Simulation summary

| crystal | theory | result |
|---|---|---|
| SiGe(110) with a Rh2Ge overlayer | r2SCAN | interface energy per unit area 0.105 J/m2 |
| CdSe/Cd0.625Mg0.375Se0.875Te0.125 heterojunction on a (001) Zn0.125Cd0.875Se substrate | HSE06+SOC | conduction band offset (Cd0.625Mg0.375Se0.875Te0.125 relative to CdSe) 0.465 eV; valence band offset (CdSe relative to Cd0.625Mg0.375Se0.875Te0.125) -0.0158 eV; computed band gap Eg of CdSe 1.37 eV; computed band gap Eg of Cd0.625Mg0.375Se0.875Te0.125 1.82 eV |
| monoclinic As2Te3(100) with an orthorhombic NiGe(101) overlayer | r2SCAN+rVV10 | shortest interatomic distance across the interface 2.40 Å; interface dipole 0.502 eV |
| SiO2(101) [P4_12_12] with a hexagonal Re(0001) overlayer | r2SCAN+rVV10 | shortest interatomic distance across the interface 2.08 Å; interface dipole -2.00 eV |